DFT results

Task: estimate the PET-OMAD-S (machine-learned potential) result for ScBiTe (P4/nmm).
Answer: compression modulus 63 GPa

Q: What does r²SCAN give for Al2Ti2W (#12)?
A: The cell volume per atom is 15.9 Å³ per atom.